First-principles data

According to r2SCAN+U, Li2Ti3O6 (space group Cmc21) (remark: the magnetic order is undecided) has a site magnetic moment (max.) of 0.64 μ_B, a saturation magnetisation μ_0M_s of 0.20 T and a ferromagnetic stabilization energy relative to the lowest competing magnetic order of 0.0 meV per magnetic atom.
According to G₀W₀@r2SCAN, LiSr$_4$B$_3$N$_6$ (space group Im-3m) has a calculated minimum direct gap minus fundamental gap from G0W0, excluding exciton binding of 0.91 eV.